* tetragonal Cu2Se4SiZn (I-4): HSE06 formation energy -0.56 eV per atom
* tetragonal MgPd2Si2 (I4/mmm), (103) face: r2SCAN work function 4.40 eV
* hexagonal La2O2S, without spin polarization: r2SCAN bulk modulus 104 GPa
* tetragonal Ga2IrPtY (P4/nmm), without spin polarization: PBE density 11.09 g/cm³, cohesive energy 5.27 eV/atom, states at Fermi level 0.52 per eV per atom